Calculated properties

an extra Co atom in amorphous sp²-bonded BN, mean over cells' lowest sites
functional: DD-PBE0 on r2SCAN geometries
remark: not checked against measurements; the glass is a bond-switching model; charge or spin leaves the guest in some cells
E(2+/+) - E_VBM: 1.91 eV

4H-SiC, Al(C), on the quasi-cubic site of C, net spin 1 μB at charge +2 and 2 μB at charge +1, in a metastable form at charge +1
functional: r2SCAN meta-GGA
remark: the same atoms are lower as another defect; the spin is unsure; this method missed its lab check
E(2+/+) - E_VBM: 0.63 eV
E_CBM - E(2+/+): 1.98 eV

As_W point defect in suspended monolayer 2H-WS₂
functional: r2SCAN+rVV10 + spin-orbit coupling
remark: such values missed their lab check
E(−/2−) - E_VBM: 2.27 eV
E_CBM - E(−/2−): -0.56 eV
(-1/-2) charge transition level relative to the vacuum level: -3.45 eV

anatase TiO2 (space group I41/amd), Fe on Ti's site, net spin 4 μB at charge 0 and 5 μB at charge -1
functional: HSE06 hybrid DFT
acceptor ionization energy (0/−): 1.11 eV
E_CBM - E(0/−): 2.57 eV

ferroelectric orthorhombic HfO₂, Sc(Hf), net spin 2 μB at charge +1 and 1 μB at charge 0
functional: DD-r2SCAN
remark: the same atoms are lower as another defect; the host itself traps this carrier about as well
E(+/0) - E_VBM: 0.96 eV
donor ionization energy (+/0): 5.91 eV

Si, Au(Si)–Siᵢ, net spin 1 μB at charge 0 and 0 μB at charge -1, in a metastable form at charge -1
functional: r2SCAN meta-GGA
remark: it has rearranged away from the named sites; one charge is never the lowest (negative U); one charge would lose its carrier to a band; this method missed its lab check
acceptor ionization energy (0/−): 0.78 eV
E_CBM - E(0/−): -0.01 eV

Ge₄Se₃S (space group P1̄), Moᵢ, an ordered alloy
functional: HSE06 hybrid DFT
remark: a lower state may be missing; less sure for a partly filled d or f shell; this method missed its lab check
E(3+/2+) - E_VBM: 0.54 eV
E_CBM - E(3+/2+): 0.92 eV
E(2+/0) - E_VBM: 0.64 eV
E_CBM - E(2+/0): 0.82 eV
E(0/2−) - E_VBM: 1.12 eV
E_CBM - E(0/2−): 0.34 eV

Mg on Se's site in free-standing monolayer 2H-WSe2
functional: rev-vdW-DF2
remark: such values missed their lab check
E(+/0) - E_VBM: 0.31 eV
donor ionization energy (+/0): 1.28 eV
(+1/0) charge transition level relative to the vacuum level: -5.00 eV
acceptor ionization energy (0/−): 1.33 eV
E_CBM - E(0/−): 0.27 eV
(0/-1) charge transition level relative to the vacuum level: -3.98 eV

rhombohedral LaAlO₃, Hf(Al)–N(O), in its lowest form at each charge
functional: HSE06 hybrid DFT
remark: not checked against measurements
E(2+/0) - E_VBM: 1.40 eV

α-quartz SiO₂ (space group P3₂21), Zr(Si)–Va(Si), net spin 0 μB at charge 0 and 1 μB at charge -1
functional: r2SCAN meta-GGA
remark: this method missed its lab check
acceptor ionization energy (0/−): 1.64 eV
E_CBM - E(0/−): 4.97 eV

rhombohedral MoS₂, Li(Mo)
functional: r2SCAN+rVV10 with HSE06 band edges
remark: a charge may not be stable; an unsure finite-size correction
E(2−/3−) - E_VBM: 1.38 eV
E_CBM - E(2−/3−): 0.05 eV

beta-Ga₂O₃ (space group C2/m), Hf(Ga)–Va(Ga), on the Ga site with 4 O neighbours at a mean 1.84 Å and the Ga site with 4 O neighbours at a mean 1.84 Å, net spin 1 μB at charge -1 and 0 μB at charge -2, in a metastable form at charge -1
functional: DD-r2SCAN
remark: it has rearranged away from the named sites; one charge is never the lowest (negative U)
E(−/2−) - E_VBM: 2.29 eV
E_CBM - E(−/2−): 3.25 eV

rutile MgF₂, Wᵢ
functional: DD-RSH-CAM
remark: a lower state may be missing; spin-orbit coupling matters here, and is left out; less sure for a partly filled d or f shell; a charge may not be stable; the host's gap may be too wide; this method missed its lab check
E(3+/2+) - E_VBM: 9.87 eV
E_CBM - E(3+/2+): 4.35 eV
E(2+/+) - E_VBM: 9.88 eV
E_CBM - E(2+/+): 4.34 eV

GaAl₃P₄ (space group P4̄3m), Rh(Ga), an ordered alloy
functional: G0W0@r2SCAN + r2SCAN relaxation energies
remark: less sure for a partly filled d or f shell; a charge may not be stable; not converged with the cell's size; not checked against measurements
E(2+/+) - E_VBM: 0.29 eV

HfSiO4 (space group I41/amd), Bi on Si's site
functional: HSE06 hybrid DFT
remark: spin-orbit coupling matters here, and is left out; the host's gap may be too narrow; this method missed its lab check
E(+/0) - E_VBM: 2.65 eV
donor ionization energy (+/0): 4.60 eV
acceptor ionization energy (0/−): 3.07 eV
E_CBM - E(0/−): 4.17 eV
E(−/3−) - E_VBM: 6.40 eV
E_CBM - E(−/3−): 0.84 eV

MgZnSe₂ (space group P4̄m2), H(Se), an ordered alloy
functional: G0W0@r2SCAN + r2SCAN+rVV10 relaxation energies
remark: the host's gap may be too narrow; not converged with the cell's size; not checked against measurements
E(+/−) - E_VBM: 2.84 eV

InGaZnO4 (space group P2/m), W on In's site next to interstitial O, with its cations ordered, on the In site with 6 O neighbours at a mean 2.19 Å, net spin 0 μB at charge +3 and 1 μB at charge +2, in a metastable form at charge +3
functional: HISS
remark: one charge is never the lowest (negative U); this method missed its lab check
E(3+/2+) - E_VBM: 2.36 eV
E_CBM - E(3+/2+): 1.68 eV

MgZnO₂ (space group Pmc2₁), Y(Mg), an ordered alloy
functional: DD-RSH-CAM + a hydrogenic model with r2SCAN's band mass
remark: the host's gap may be too wide; this method missed its lab check
E(+/0) - E_VBM: 5.65 eV
donor ionization energy (+/0): 0.08 eV

hexagonal La2O3 (space group P-3m1), Hf on La's site next to Y on La's site, in its lowest form at each charge
functional: DD-r2SCAN
remark: not checked against measurements
acceptor ionization energy (0/−): 5.46 eV
pressure derivative of the (0/-1) level position above the valence-band maximum: 20 meV/GPa
∂(E_CBM − ε(0/-1))/∂P: -17 meV/GPa

an extra Al atom in amorphous As2Se3, mean over cells' lowest sites
functional: r2SCAN+rVV10 on r2SCAN geometries
remark: not checked against measurements; a learned potential made the glass; the guest binds to a flaw of the glass in some cells; a charge between them is left out, as it didn't stay on the guest
E(3+/+) - E_VBM: 0.01 eV

ZrSiO₄ (space group I4₁/amd), Ag(Si)
functional: G0W0@r2SCAN + r2SCAN relaxation energies
remark: less sure for a partly filled d or f shell; the host's gap may be too narrow; not converged with the cell's size; not checked against measurements
E(2+/0) - E_VBM: 1.43 eV
acceptor ionization energy (0/−): 2.01 eV
E(−/2−) - E_VBM: 3.16 eV
E(2−/3−) - E_VBM: 4.33 eV

GaAs, Ga(As)–Hᵢ, in its lowest form at each charge
functional: r2SCAN meta-GGA
remark: the spin is unsure; one charge would lose its carrier to a band
E(+/0) - E_VBM: -0.04 eV
pressure derivative of the (+1/0) level position above the valence-band maximum: -11 meV/GPa
∂(E_CBM − ε(+1/0))/∂P: 122 meV/GPa

BN (space group F-43m), Be on B's site next to interstitial H, in its lowest form at each charge
functional: HSE06 hybrid DFT
remark: the pair may not be bound; not checked against measurements
E(0/2−) - E_VBM: 5.02 eV
pressure derivative of the (0/-2) level position above the valence-band maximum: 8 meV/GPa
∂(E_CBM − ε(0/-2))/∂P: -5 meV/GPa

Ga on In's site beside a vacancy of Se in free-standing monolayer InSe
functional: dielectric-dependent range-separated hybrid r2SCAN
remark: such values missed their lab check
acceptor ionization energy (0/−): 2.59 eV
E_CBM - E(0/−): 0.59 eV
(0/-1) charge transition level relative to the vacuum level: -4.36 eV
E(−/2−) - E_VBM: 3.24 eV
E_CBM - E(−/2−): -0.06 eV
(-1/-2) charge transition level relative to the vacuum level: -3.71 eV